Relaxed structures from a DFT study of Co at the coincidence interface of Rh(111) with two sheets of graphene

They can include metastable forms and reference structures, such as a clean host or a free molecule. Learned potentials proposed many of the starting structures, and made any amorphous part.

A periodic cell (C64CoRh90, net moment 6.9 μB), relaxed in r2SCAN+rVV10 with the first 45 atoms held:
155
Lattice="9.3746 2.3196 0 -6.6962 6.9589 0 0 0 22.1977" pbc="T T T"
C -3.356 3.497 15.655
C 5.347 3.485 15.655
C 4 3.873 15.656
C 6.356 4.457 15.656
C 3.663 5.233 15.655
C 4.673 6.205 15.656
C 5.68 2.144 15.91
C 3.005 2.914 15.913
C 7.684 4.075 15.913
C -2.361 4.456 15.91
C 2.336 5.615 15.91
C 4.34 7.546 15.913
C 4.676 1.186 16.094
C 3.344 1.572 16.113
C 7.012 1.767 16.105
C -0.698 2.72 16.113
C 8.012 2.727 16.094
C 1.674 3.304 16.094
C -1.03 4.066 16.094
C 1.343 4.65 16.105
C -2.7 5.798 16.105
C -4.032 6.185 16.094
C 2.008 6.963 16.094
C 3.008 7.923 16.113
C 2.346 0.584 16.37
C 0.992 0.979 16.419
C 0.657 2.349 16.37
C 9.347 2.323 16.37
C -0.012 5.023 16.354
C -0.347 6.391 16.391
C -1.7 6.785 16.354
C 0.67 7.366 16.354
Rh 0.968 2.531 18.628
Rh 9.034 2.502 18.628
Rh -0.329 4.842 18.623
Rh -4.348 7.182 18.628
Rh -1.699 7.15 18.623
Rh 0.985 7.182 18.623
Rh -1.703 2.513 18.7
Rh 3.668 2.546 18.7
Rh 6.334 2.536 18.697
Rh -3.027 4.827 18.697
Rh 5.01 4.845 18.724
Rh 2.348 4.853 18.697
Rh 3.69 7.157 18.7
Rh 0.991 0.978 0.808
Rh 3.675 0.978 0.803
Rh -3.03 3.3 0.804
Rh -0.354 3.302 0.81
Rh 2.331 3.298 0.806
Rh 5.011 3.299 0.807
Rh 7.686 3.296 0.806
Rh -4.366 5.616 0.808
Rh -1.688 5.622 0.804
Rh 0.995 5.615 0.805
Rh 3.671 5.615 0.803
Rh -0.346 7.937 0.798
Rh 2.327 7.932 0.805
Rh -1.684 2.524 2.999
Rh 0.992 2.523 3.003
Rh 3.669 2.527 3.004
Rh 6.348 2.524 3
Rh 9.028 2.525 3.004
Rh -3.027 4.846 2.998
Rh -0.35 4.844 2.997
Rh 2.323 4.845 2.995
Rh 5.008 4.841 2.998
Rh -4.367 7.167 3.003
Rh -1.688 7.163 2.994
Rh 0.991 7.166 2.997
Rh 3.67 7.166 3.002
Rh -0.352 1.752 5.199
Rh 2.335 1.759 5.198
Rh 5.007 1.763 5.201
Rh -1.69 4.072 5.197
Rh 0.99 4.073 5.196
Rh 3.679 4.069 5.204
Rh 6.337 4.065 5.203
Rh -5.705 6.39 5.2
Rh -3.026 6.392 5.197
Rh -0.349 6.392 5.196
Rh 2.331 6.39 5.198
Rh 5.01 6.384 5.196
Rh 0.983 8.711 5.195
Rh 0.996 0.982 7.357
Rh 3.675 1.004 7.358
Rh -3.035 3.272 7.362
Rh -0.354 3.295 7.356
Rh 2.354 3.306 7.36
Co 5.008 3.3 7.388
Rh 7.662 3.293 7.36
Rh -4.369 5.612 7.362
Rh -1.691 5.622 7.358
Rh 0.995 5.615 7.358
Rh 3.687 5.599 7.364
Rh 2.324 7.942 7.361
Rh -0.369 7.957 7.359
Rh -1.688 2.522 9.511
Rh 0.984 2.522 9.504
Rh 3.684 2.534 9.485
Rh 6.333 2.53 9.483
Rh 9.032 2.524 9.508
Rh -0.356 4.845 9.498
Rh 2.324 4.839 9.509
Rh 5.009 4.827 9.495
Rh -3.032 4.851 9.507
Rh -4.367 7.166 9.507
Rh -1.69 7.169 9.503
Rh 0.988 7.161 9.5
Rh 3.661 7.166 9.514
C -3.347 3.499 12.548
C 5.02 4.851 12.49
C 3.678 5.239 12.547
C -1.676 1.757 12.63
C 4.35 2.528 12.619
C 3.01 2.917 12.627
C -2.008 3.112 12.619
C 6.693 3.108 12.624
C 5.355 3.494 12.552
C 2.674 4.273 12.617
C -3.682 4.852 12.61
C -5.024 5.239 12.618
C 3.343 6.592 12.611
C -0.003 0.018 12.707
C 2.342 0.598 12.703
C 4.685 1.178 12.737
C -0.338 1.372 12.699
C 7.027 1.758 12.742
C 2.007 1.952 12.695
C 0.668 2.339 12.709
C 0.333 3.692 12.749
C -1.006 4.078 12.739
C 1.338 4.659 12.738
C -2.679 5.816 12.734
C -5.359 6.59 12.691
C 2.006 6.978 12.734
C -3.015 7.169 12.742
C 1.67 8.33 12.746
C -1.341 5.43 12.797
C 1.003 6.011 12.797
C -0.337 6.397 12.849
C -0.673 7.751 12.799
Rh 2.324 1.746 20.842
Rh 5.012 1.738 20.834
Rh -0.339 1.751 20.843
Rh -1.675 4.083 20.835
Rh 0.984 4.059 20.825
Rh 3.66 4.063 20.843
Rh 6.36 4.068 20.843
Rh -5.707 6.401 20.843
Rh -3.034 6.401 20.824
Rh -0.346 6.39 20.826
Rh 2.316 6.396 20.833
Rh 5.007 6.404 20.842
Rh 1.005 8.713 20.823

A periodic cell (C64CoRh90, net moment 6.1 μB), relaxed in r2SCAN+rVV10 with the first 45 atoms held:
155
Lattice="9.3746 2.3196 0 -6.6962 6.9589 0 0 0 22.1977" pbc="T T T"
C -3.356 3.497 15.655
C 5.347 3.485 15.655
C 4 3.873 15.656
C 6.356 4.457 15.656
C 3.663 5.233 15.655
C 4.673 6.205 15.656
C 5.68 2.144 15.91
C 3.005 2.914 15.913
C 7.684 4.075 15.913
C -2.361 4.456 15.91
C 2.336 5.615 15.91
C 4.34 7.546 15.913
C 4.676 1.186 16.094
C 3.344 1.572 16.113
C 7.012 1.767 16.105
C -0.698 2.72 16.113
C 8.012 2.727 16.094
C 1.674 3.304 16.094
C -1.03 4.066 16.094
C 1.343 4.65 16.105
C -2.7 5.798 16.105
C -4.032 6.185 16.094
C 2.008 6.963 16.094
C 3.008 7.923 16.113
C 2.346 0.584 16.37
C 0.992 0.979 16.419
C 0.657 2.349 16.37
C 9.347 2.323 16.37
C -0.012 5.023 16.354
C -0.347 6.391 16.391
C -1.7 6.785 16.354
C 0.67 7.366 16.354
Rh 0.968 2.531 18.628
Rh 9.034 2.502 18.628
Rh -0.329 4.842 18.623
Rh -4.348 7.182 18.628
Rh -1.699 7.15 18.623
Rh 0.985 7.182 18.623
Rh -1.703 2.513 18.7
Rh 3.668 2.546 18.7
Rh 6.334 2.536 18.697
Rh -3.027 4.827 18.697
Rh 5.01 4.845 18.724
Rh 2.348 4.853 18.697
Rh 3.69 7.157 18.7
Rh 0.993 0.979 0.812
Rh 3.676 0.977 0.805
Rh -3.028 3.299 0.806
Rh -0.349 3.304 0.806
Rh 2.332 3.3 0.807
Rh 5.011 3.3 0.806
Rh 7.687 3.299 0.808
Rh -4.366 5.615 0.811
Rh -1.687 5.618 0.8
Rh 0.991 5.618 0.8
Rh 3.669 5.615 0.805
Rh -0.347 7.937 0.8
Rh 2.327 7.934 0.808
Rh -1.687 2.523 3.002
Rh 0.991 2.525 3.004
Rh 3.667 2.527 3.003
Rh 6.35 2.523 2.999
Rh 9.029 2.528 3.007
Rh -3.026 4.849 2.998
Rh -0.35 4.844 3.002
Rh 2.326 4.844 2.998
Rh 5.009 4.845 2.997
Rh -4.366 7.166 3.007
Rh -1.688 7.168 2.998
Rh 0.992 7.165 2.998
Rh 3.669 7.167 3.006
Rh -0.35 1.747 5.19
Rh 2.329 1.757 5.201
Rh 5.007 1.753 5.199
Rh -1.688 4.073 5.197
Rh 0.99 4.075 5.197
Rh 3.668 4.076 5.2
Rh 6.347 4.073 5.2
Rh -5.705 6.392 5.205
Rh -3.032 6.395 5.187
Rh -0.349 6.392 5.197
Rh 2.335 6.396 5.188
Rh 5.011 6.392 5.2
Rh 0.988 8.709 5.199
Rh 0.99 0.982 7.365
Rh 3.67 0.975 7.365
Rh -3.026 3.303 7.37
Rh -0.35 3.31 7.375
Rh 2.327 3.299 7.366
Rh 5.008 3.302 7.371
Rh 7.691 3.305 7.367
Rh -4.367 5.618 7.369
Rh -1.681 5.614 7.376
Rh 0.983 5.612 7.377
Rh 3.665 5.621 7.371
Rh -0.347 7.937 7.367
Rh 2.327 7.938 7.367
Co -0.354 4.846 9.44
Rh -1.688 2.549 9.52
Rh 0.972 2.535 9.514
Rh 3.664 2.526 9.522
Rh 6.356 2.517 9.519
Rh 9.03 2.531 9.518
Rh 2.306 4.827 9.517
Rh 5.013 4.848 9.539
Rh -3.015 4.859 9.517
Rh 0.985 7.142 9.511
Rh -4.358 7.167 9.518
Rh -1.669 7.159 9.51
Rh 3.656 7.16 9.523
C -3.353 3.494 12.536
C 5.349 3.487 12.539
C 5.014 4.844 12.469
C 3.671 5.233 12.535
C -1.681 1.751 12.624
C 4.344 2.522 12.613
C 3.004 2.911 12.621
C -2.014 3.106 12.61
C 6.687 3.102 12.615
C 2.667 4.267 12.607
C -3.688 4.846 12.611
C -5.03 5.233 12.621
C 3.337 6.586 12.609
C -0.009 0.012 12.712
C 2.336 0.591 12.71
C 4.679 1.172 12.74
C -0.344 1.366 12.7
C 7.021 1.752 12.741
C 2.001 1.945 12.697
C 0.662 2.333 12.709
C 0.327 3.686 12.747
C -1.012 4.072 12.739
C 1.332 4.653 12.733
C -2.686 5.809 12.738
C -5.365 6.584 12.698
C 2 6.971 12.734
C -3.021 7.163 12.749
C 1.664 8.324 12.75
C -1.347 5.423 12.799
C 0.997 6.005 12.794
C -0.343 6.391 12.849
C -0.679 7.744 12.799
Rh -0.339 1.75 20.843
Rh 2.324 1.746 20.844
Rh 5.011 1.739 20.834
Rh -1.676 4.081 20.834
Rh 0.986 4.06 20.824
Rh 3.661 4.064 20.843
Rh 6.361 4.067 20.843
Rh -5.707 6.401 20.846
Rh -3.035 6.402 20.823
Rh -0.348 6.392 20.825
Rh 2.318 6.397 20.832
Rh 5.007 6.405 20.844
Rh 1.006 8.713 20.825

A slab (C64CoRh90, net moment 7.3 μB), relaxed in r2SCAN+rVV10 with the first 45 atoms held:
155
Lattice="9.3746 2.3196 0 -6.6962 6.9589 0 0 0 32.23" pbc="T T F"
C -3.356 3.497 9.67
C 5.347 3.485 9.67
C 4 3.873 9.671
C 6.356 4.457 9.671
C 3.663 5.233 9.67
C 4.673 6.205 9.671
C 5.68 2.144 9.925
C 3.005 2.914 9.928
C 7.684 4.075 9.928
C -2.361 4.456 9.925
C 2.336 5.615 9.925
C 4.34 7.546 9.928
C 4.676 1.186 10.109
C 3.344 1.572 10.128
C 7.012 1.767 10.12
C -0.698 2.72 10.128
C 8.012 2.727 10.109
C 1.674 3.304 10.109
C -1.03 4.066 10.109
C 1.343 4.65 10.12
C -2.7 5.798 10.12
C -4.032 6.185 10.109
C 2.008 6.963 10.109
C 3.008 7.923 10.128
C 2.346 0.584 10.385
C 0.992 0.979 10.434
C 0.657 2.349 10.385
C 9.347 2.323 10.385
C -0.012 5.023 10.369
C -0.347 6.391 10.406
C -1.7 6.785 10.369
C 0.67 7.366 10.369
Rh 0.968 2.531 12.643
Rh 9.034 2.502 12.643
Rh -0.329 4.842 12.638
Rh -4.348 7.182 12.643
Rh -1.699 7.15 12.638
Rh 0.985 7.182 12.638
Rh -1.703 2.513 12.715
Rh 3.668 2.546 12.715
Rh 6.334 2.536 12.712
Rh -3.027 4.827 12.712
Rh 5.01 4.845 12.739
Rh 2.348 4.853 12.712
Rh 3.69 7.157 12.715
C -3.352 3.484 6.532
C 5.353 3.483 6.532
C 5.018 4.837 6.5
C 3.678 5.223 6.531
C -1.678 1.743 6.603
C 4.348 2.517 6.584
C 3.009 2.903 6.603
C -2.013 3.097 6.584
C 6.692 3.097 6.585
C 2.674 4.257 6.583
C -3.687 4.837 6.583
C -5.026 5.223 6.602
C 3.344 6.577 6.583
C -0.004 0.004 6.677
C 2.34 0.584 6.677
C 4.683 1.165 6.653
C -0.34 1.357 6.668
C 7.027 1.744 6.654
C 2.005 1.938 6.668
C 0.665 2.324 6.678
C 0.331 3.677 6.672
C -1.009 4.063 6.653
C 1.336 4.643 6.652
C -1.344 5.416 6.677
C -2.683 5.802 6.653
C 1.001 5.996 6.677
C -0.339 6.383 6.704
C -5.361 6.576 6.667
C 2.005 6.962 6.652
C -3.017 7.156 6.672
C -0.674 7.737 6.678
C 1.67 8.316 6.672
Rh 5.012 1.739 14.849
Rh -1.674 4.08 14.85
Rh 0.987 4.059 14.839
Rh -3.034 6.402 14.84
Rh -0.347 6.392 14.84
Rh 2.319 6.399 14.85
Rh 1.007 8.716 14.842
Rh -0.336 1.748 14.862
Rh 2.324 1.746 14.86
Rh 3.661 4.064 14.858
Rh 6.363 4.067 14.859
Rh -5.708 6.4 14.861
Rh 5.008 6.404 14.858
Rh 0.996 0.977 17.029
Rh 3.678 0.978 17.018
Rh -3.028 3.301 17.018
Rh -0.348 3.305 17.019
Rh 2.333 3.3 17.023
Rh 5.011 3.301 17.02
Rh 7.687 3.304 17.029
Rh -4.365 5.616 17.021
Rh -1.686 5.619 17.016
Rh 0.991 5.617 17.012
Rh 3.671 5.616 17.02
Rh -0.347 7.939 17.012
Rh 2.323 7.932 17.025
Rh -1.684 2.521 19.216
Rh 0.991 2.527 19.22
Rh 3.668 2.525 19.218
Rh 6.352 2.521 19.214
Rh 9.031 2.526 19.221
Rh -0.35 4.847 19.215
Rh 2.327 4.846 19.213
Rh 5.012 4.846 19.211
Rh -3.021 4.851 19.215
Rh -4.367 7.169 19.218
Rh -1.686 7.164 19.215
Rh 0.997 7.166 19.21
Rh 3.675 7.169 19.218
Rh 5.014 1.748 21.411
Rh -0.346 1.754 21.417
Rh 2.335 1.753 21.418
Rh -1.686 4.084 21.418
Rh 0.988 4.076 21.411
Rh 3.673 4.074 21.413
Rh 6.351 4.075 21.413
Rh -5.701 6.392 21.417
Rh -3.013 6.388 21.418
Rh -0.353 6.387 21.417
Rh 2.332 6.393 21.413
Rh 5.017 6.396 21.411
Rh 0.993 8.712 21.412
Rh 0.998 0.978 23.578
Rh 3.692 0.961 23.581
Rh -3.017 3.325 23.579
Rh -0.364 3.319 23.579
Rh 2.328 3.305 23.582
Rh 5.011 3.292 23.579
Rh 7.69 3.305 23.578
Rh -4.337 5.627 23.579
Co -1.684 5.62 23.605
Rh 0.969 5.614 23.582
Rh 3.679 5.623 23.579
Rh -0.35 7.913 23.581
Rh 2.328 7.937 23.577
Rh -1.689 2.529 25.726
Rh 0.992 2.53 25.722
Rh 3.668 2.53 25.725
Rh 6.349 2.526 25.722
Rh 9.029 2.529 25.721
Rh 5.012 4.843 25.725
Rh -3.005 4.861 25.703
Rh -0.368 4.857 25.703
Rh 2.337 4.851 25.725
Rh -1.683 7.144 25.704
Rh -4.361 7.169 25.726
Rh 0.995 7.164 25.727
Rh 3.675 7.167 25.722

A slab (C64CoRh90, net moment 6.7 μB), relaxed in r2SCAN+rVV10 with the first 45 atoms held:
155
Lattice="9.3746 2.3196 0 -6.6962 6.9589 0 0 0 32.23" pbc="T T F"
C -3.356 3.497 9.67
C 5.347 3.485 9.67
C 4 3.873 9.671
C 6.356 4.457 9.671
C 3.663 5.233 9.67
C 4.673 6.205 9.671
C 5.68 2.144 9.925
C 3.005 2.914 9.928
C 7.684 4.075 9.928
C -2.361 4.456 9.925
C 2.336 5.615 9.925
C 4.34 7.546 9.928
C 4.676 1.186 10.109
C 3.344 1.572 10.128
C 7.012 1.767 10.12
C -0.698 2.72 10.128
C 8.012 2.727 10.109
C 1.674 3.304 10.109
C -1.03 4.066 10.109
C 1.343 4.65 10.12
C -2.7 5.798 10.12
C -4.032 6.185 10.109
C 2.008 6.963 10.109
C 3.008 7.923 10.128
C 2.346 0.584 10.385
C 0.992 0.979 10.434
C 0.657 2.349 10.385
C 9.347 2.323 10.385
C -0.012 5.023 10.369
C -0.347 6.391 10.406
C -1.7 6.785 10.369
C 0.67 7.366 10.369
Rh 0.968 2.531 12.643
Rh 9.034 2.502 12.643
Rh -0.329 4.842 12.638
Rh -4.348 7.182 12.643
Rh -1.699 7.15 12.638
Rh 0.985 7.182 12.638
Rh -1.703 2.513 12.715
Rh 3.668 2.546 12.715
Rh 6.334 2.536 12.712
Rh -3.027 4.827 12.712
Rh 5.01 4.845 12.739
Rh 2.348 4.853 12.712
Rh 3.69 7.157 12.715
C -3.35 3.487 6.532
C 5.354 3.486 6.532
C 5.019 4.84 6.5
C 3.679 5.227 6.531
C -1.677 1.747 6.603
C 4.35 2.52 6.584
C 3.01 2.907 6.602
C -2.012 3.101 6.584
C 6.693 3.1 6.585
C 2.675 4.26 6.583
C -3.686 4.84 6.583
C -5.025 5.227 6.602
C 3.345 6.58 6.583
C -0.003 0.007 6.678
C 2.341 0.587 6.677
C 4.684 1.168 6.653
C -0.339 1.361 6.668
C 7.028 1.748 6.654
C 2.006 1.941 6.667
C 0.667 2.327 6.677
C 0.332 3.68 6.672
C -1.008 4.066 6.653
C 1.337 4.647 6.652
C -1.343 5.42 6.677
C -2.682 5.806 6.653
C 1.002 6 6.677
C -0.338 6.386 6.704
C -5.36 6.579 6.667
C 2.007 6.966 6.652
C -3.016 7.16 6.672
C -0.673 7.74 6.678
C 1.671 8.32 6.672
Rh 5.012 1.739 14.85
Rh -1.675 4.08 14.849
Rh 0.987 4.059 14.841
Rh -3.034 6.402 14.841
Rh -0.347 6.392 14.841
Rh 1.006 8.713 14.84
Rh -0.337 1.749 14.86
Rh 2.325 1.746 14.86
Rh 3.661 4.065 14.858
Rh 6.361 4.069 14.86
Rh -5.705 6.4 14.859
Rh 2.319 6.397 14.85
Rh 5.007 6.404 14.862
Rh 0.993 0.98 17.025
Rh 3.677 0.979 17.02
Rh -3.029 3.299 17.023
Rh -0.35 3.304 17.02
Rh 2.332 3.3 17.024
Rh 5.01 3.3 17.02
Rh 7.686 3.299 17.023
Rh -4.364 5.617 17.026
Rh -1.687 5.619 17.013
Rh 0.991 5.618 17.014
Rh 3.67 5.618 17.023
Rh -0.347 7.939 17.013
Rh 2.328 7.935 17.02
Rh -1.684 2.523 19.218
Rh 0.992 2.524 19.225
Rh 3.668 2.525 19.218
Rh 6.353 2.522 19.214
Rh 9.03 2.527 19.22
Rh -3.021 4.849 19.217
Rh -0.347 4.845 19.212
Rh 2.327 4.846 19.213
Rh 5.009 4.845 19.214
Rh -4.364 7.168 19.22
Rh -1.685 7.167 19.213
Rh 0.994 7.165 19.213
Rh 3.672 7.171 19.222
Rh -0.346 1.754 21.417
Rh 2.333 1.755 21.418
Rh 5.011 1.755 21.413
Rh -1.691 4.076 21.402
Rh 0.993 4.075 21.413
Rh 3.678 4.078 21.403
Rh 6.351 4.073 21.414
Rh -5.701 6.386 21.409
Rh -3.023 6.394 21.414
Rh -0.347 6.392 21.412
Rh 2.332 6.39 21.414
Rh 5.013 6.392 21.418
Rh 0.994 8.711 21.413
Rh 0.992 0.992 23.598
Rh 3.669 0.98 23.586
Rh -3.022 3.299 23.587
Rh -0.335 3.296 23.596
Rh 2.323 3.294 23.597
Rh 5.006 3.301 23.585
Rh 7.692 3.302 23.586
Rh -4.362 5.622 23.59
Rh -1.683 5.614 23.587
Rh 0.995 5.616 23.586
Rh 3.671 5.619 23.587
Rh -0.346 7.938 23.587
Rh 2.337 7.942 23.586
Rh -1.669 2.53 25.733
Co 0.993 2.528 25.673
Rh 3.656 2.517 25.733
Rh 6.354 2.53 25.736
Rh 9.023 2.544 25.732
Rh -3.015 4.843 25.737
Rh -0.328 4.839 25.732
Rh 2.33 4.835 25.733
Rh 5.002 4.842 25.737
Rh -4.375 7.179 25.734
Rh -1.691 7.17 25.737
Rh 0.993 7.161 25.737
Rh 3.672 7.178 25.738

A slab (C64CoRh91, net moment 4.2 μB), relaxed in r2SCAN+rVV10 with the first 45 atoms held:
156
Lattice="9.3746 2.3196 0 -6.6962 6.9589 0 0 0 32.23" pbc="T T F"
C -3.356 3.497 9.67
C 5.347 3.485 9.67
C 4 3.873 9.671
C 6.356 4.457 9.671
C 3.663 5.233 9.67
C 4.673 6.205 9.671
C 5.68 2.144 9.925
C 3.005 2.914 9.928
C 7.684 4.075 9.928
C -2.361 4.456 9.925
C 2.336 5.615 9.925
C 4.34 7.546 9.928
C 4.676 1.186 10.109
C 3.344 1.572 10.128
C 7.012 1.767 10.12
C -0.698 2.72 10.128
C 8.012 2.727 10.109
C 1.674 3.304 10.109
C -1.03 4.066 10.109
C 1.343 4.65 10.12
C -2.7 5.798 10.12
C -4.032 6.185 10.109
C 2.008 6.963 10.109
C 3.008 7.923 10.128
C 2.346 0.584 10.385
C 0.992 0.979 10.434
C 0.657 2.349 10.385
C 9.347 2.323 10.385
C -0.012 5.023 10.369
C -0.347 6.391 10.406
C -1.7 6.785 10.369
C 0.67 7.366 10.369
Rh 0.968 2.531 12.643
Rh 9.034 2.502 12.643
Rh -0.329 4.842 12.638
Rh -4.348 7.182 12.643
Rh -1.699 7.15 12.638
Rh 0.985 7.182 12.638
Rh -1.703 2.513 12.715
Rh 3.668 2.546 12.715
Rh 6.334 2.536 12.712
Rh -3.027 4.827 12.712
Rh 5.01 4.845 12.739
Rh 2.348 4.853 12.712
Rh 3.69 7.157 12.715
Co 4.635 6.263 4.798
C 5.321 3.484 6.544
C 4.986 4.838 6.523
C 3.639 5.231 6.548
C 5.994 5.814 6.545
C 4.314 2.525 6.593
C 2.973 2.914 6.606
C -2.038 3.106 6.585
C 6.658 3.105 6.591
C 7.663 4.074 6.603
C 2.632 4.261 6.589
C -3.715 4.854 6.615
C 3.3 6.59 6.615
C 4.312 7.56 6.624
C 2.305 0.597 6.687
C 4.649 1.176 6.668
C -0.374 1.369 6.668
C 6.991 1.756 6.667
C 1.97 1.949 6.67
C 0.631 2.335 6.675
C 9.335 2.337 6.686
C 0.296 3.688 6.673
C -1.042 4.074 6.657
C 1.3 4.654 6.66
C -1.376 5.429 6.693
C -2.71 5.821 6.676
C 0.964 6.008 6.695
C -0.374 6.395 6.722
C -5.398 6.597 6.681
C 1.961 6.977 6.677
C -3.05 7.169 6.689
C -0.709 7.748 6.695
C 1.633 8.328 6.689
Rh 5.012 1.739 14.85
Rh -1.675 4.081 14.85
Rh 0.987 4.06 14.841
Rh -3.033 6.402 14.841
Rh -0.346 6.392 14.841
Rh 2.319 6.397 14.85
Rh 1.006 8.713 14.841
Rh -0.337 1.749 14.86
Rh 2.325 1.746 14.86
Rh 3.661 4.064 14.859
Rh 6.361 4.068 14.859
Rh -5.705 6.401 14.86
Rh 5.008 6.404 14.859
Rh 0.992 0.98 17.025
Rh 3.677 0.979 17.021
Rh -3.028 3.3 17.02
Rh -0.35 3.305 17.021
Rh 2.332 3.3 17.024
Rh 5.011 3.301 17.021
Rh 7.687 3.3 17.024
Rh -4.365 5.618 17.024
Rh -1.687 5.619 17.015
Rh 0.992 5.618 17.015
Rh 3.671 5.617 17.02
Rh -0.347 7.939 17.014
Rh 2.327 7.934 17.02
Rh -1.684 2.524 19.219
Rh 0.991 2.525 19.221
Rh 3.668 2.526 19.219
Rh 6.352 2.523 19.214
Rh 9.031 2.527 19.221
Rh -0.348 4.845 19.213
Rh 2.328 4.846 19.214
Rh 5.01 4.846 19.211
Rh -3.023 4.85 19.214
Rh -4.365 7.168 19.221
Rh -1.686 7.167 19.213
Rh 0.994 7.165 19.214
Rh 3.672 7.169 19.219
Rh -0.347 1.754 21.418
Rh 2.334 1.755 21.418
Rh 5.012 1.754 21.413
Rh -1.685 4.073 21.413
Rh 0.994 4.075 21.413
Rh 3.673 4.074 21.413
Rh 6.35 4.073 21.413
Rh -5.702 6.392 21.418
Rh -3.022 6.392 21.413
Rh -0.345 6.393 21.412
Rh 2.333 6.393 21.413
Rh 5.012 6.392 21.413
Rh 0.993 8.712 21.413
Rh 0.994 0.981 23.585
Rh 3.673 0.981 23.585
Rh -3.024 3.3 23.584
Rh -0.346 3.302 23.585
Rh 2.333 3.301 23.586
Rh 5.011 3.3 23.584
Rh 7.689 3.3 23.586
Rh -4.363 5.62 23.586
Rh -1.684 5.62 23.586
Rh 0.993 5.621 23.586
Rh 3.672 5.621 23.583
Rh -0.346 7.939 23.586
Rh 2.332 7.939 23.585
Rh -1.686 2.528 25.734
Rh 0.993 2.529 25.734
Rh 3.671 2.529 25.734
Rh 6.348 2.529 25.734
Rh 9.028 2.529 25.734
Rh -3.025 4.847 25.734
Rh -0.347 4.848 25.735
Rh 2.332 4.849 25.734
Rh 5.01 4.848 25.733
Rh -4.365 7.168 25.734
Rh -1.687 7.168 25.735
Rh 0.993 7.168 25.735
Rh 3.672 7.168 25.734

A slab (C64CoRh91, net moment 4.2 μB), relaxed in r2SCAN+rVV10 with the first 45 atoms held:
156
Lattice="9.3746 2.3196 0 -6.6962 6.9589 0 0 0 32.23" pbc="T T F"
C -3.356 3.497 9.67
C 5.347 3.485 9.67
C 4 3.873 9.671
C 6.356 4.457 9.671
C 3.663 5.233 9.67
C 4.673 6.205 9.671
C 5.68 2.144 9.925
C 3.005 2.914 9.928
C 7.684 4.075 9.928
C -2.361 4.456 9.925
C 2.336 5.615 9.925
C 4.34 7.546 9.928
C 4.676 1.186 10.109
C 3.344 1.572 10.128
C 7.012 1.767 10.12
C -0.698 2.72 10.128
C 8.012 2.727 10.109
C 1.674 3.304 10.109
C -1.03 4.066 10.109
C 1.343 4.65 10.12
C -2.7 5.798 10.12
C -4.032 6.185 10.109
C 2.008 6.963 10.109
C 3.008 7.923 10.128
C 2.346 0.584 10.385
C 0.992 0.979 10.434
C 0.657 2.349 10.385
C 9.347 2.323 10.385
C -0.012 5.023 10.369
C -0.347 6.391 10.406
C -1.7 6.785 10.369
C 0.67 7.366 10.369
Rh 0.968 2.531 12.643
Rh 9.034 2.502 12.643
Rh -0.329 4.842 12.638
Rh -4.348 7.182 12.643
Rh -1.699 7.15 12.638
Rh 0.985 7.182 12.638
Rh -1.703 2.513 12.715
Rh 3.668 2.546 12.715
Rh 6.334 2.536 12.712
Rh -3.027 4.827 12.712
Rh 5.01 4.845 12.739
Rh 2.348 4.853 12.712
Rh 3.69 7.157 12.715
Co 2.273 5.637 4.862
C -3.347 3.49 6.535
C 5.357 3.488 6.536
C 5.031 4.84 6.497
C 3.686 5.228 6.537
C -1.675 1.75 6.608
C 4.352 2.52 6.597
C 3.015 2.899 6.623
C -2.009 3.103 6.589
C 6.696 3.103 6.59
C 2.679 4.253 6.611
C -3.682 4.844 6.597
C -5.015 5.237 6.623
C 3.354 6.59 6.61
C -0.001 0.012 6.694
C 2.344 0.59 6.699
C 4.686 1.17 6.672
C -0.337 1.363 6.68
C 7.029 1.752 6.668
C 2.009 1.941 6.689
C 0.668 2.329 6.694
C 0.327 3.676 6.689
C -1.007 4.068 6.667
C 1.335 4.645 6.675
C -1.343 5.422 6.699
C -2.68 5.809 6.672
C 0.996 6.005 6.709
C -0.346 6.392 6.731
C -5.356 6.583 6.689
C 2.007 6.975 6.676
C -3.014 7.162 6.694
C -0.673 7.743 6.699
C 1.671 8.331 6.69
Rh 5.012 1.739 14.85
Rh -1.675 4.08 14.85
Rh 0.987 4.06 14.841
Rh -3.033 6.402 14.841
Rh -0.346 6.392 14.841
Rh 2.319 6.397 14.85
Rh 1.006 8.713 14.841
Rh -0.337 1.749 14.86
Rh 2.325 1.746 14.86
Rh 3.661 4.064 14.859
Rh 6.361 4.068 14.859
Rh -5.705 6.401 14.86
Rh 5.008 6.404 14.859
Rh 0.992 0.98 17.025
Rh 3.677 0.979 17.021
Rh -3.028 3.3 17.02
Rh -0.35 3.305 17.021
Rh 2.332 3.3 17.024
Rh 5.011 3.301 17.021
Rh 7.687 3.3 17.024
Rh -4.365 5.617 17.024
Rh -1.687 5.619 17.015
Rh 0.992 5.618 17.015
Rh 3.671 5.617 17.02
Rh -0.347 7.939 17.014
Rh 2.327 7.934 17.02
Rh -1.684 2.524 19.218
Rh 0.991 2.525 19.221
Rh 3.668 2.526 19.219
Rh 6.352 2.523 19.214
Rh 9.031 2.527 19.221
Rh -0.348 4.845 19.213
Rh 2.328 4.846 19.214
Rh 5.01 4.846 19.211
Rh -3.023 4.85 19.214
Rh -4.365 7.168 19.221
Rh -1.686 7.167 19.213
Rh 0.994 7.165 19.214
Rh 3.673 7.169 19.219
Rh -0.347 1.754 21.418
Rh 2.334 1.755 21.418
Rh 5.012 1.754 21.413
Rh -1.685 4.073 21.413
Rh 0.994 4.075 21.413
Rh 3.673 4.074 21.413
Rh 6.35 4.073 21.413
Rh -5.702 6.392 21.418
Rh -3.022 6.392 21.413
Rh -0.345 6.393 21.412
Rh 2.333 6.393 21.413
Rh 5.012 6.392 21.413
Rh 0.993 8.711 21.413
Rh 0.994 0.981 23.585
Rh 3.673 0.981 23.585
Rh -3.024 3.3 23.584
Rh -0.346 3.302 23.585
Rh 2.333 3.301 23.586
Rh 5.011 3.3 23.584
Rh 7.689 3.3 23.586
Rh -4.363 5.62 23.586
Rh -1.684 5.62 23.586
Rh 0.993 5.621 23.586
Rh 3.672 5.621 23.583
Rh -0.346 7.939 23.586
Rh 2.332 7.939 23.585
Rh -1.686 2.528 25.734
Rh 0.993 2.529 25.734
Rh 3.671 2.529 25.734
Rh 6.349 2.529 25.734
Rh 9.028 2.529 25.734
Rh -3.025 4.847 25.734
Rh -0.347 4.848 25.735
Rh 2.332 4.849 25.734
Rh 5.01 4.848 25.733
Rh -4.365 7.168 25.734
Rh -1.687 7.168 25.735
Rh 0.993 7.168 25.735
Rh 3.672 7.168 25.734
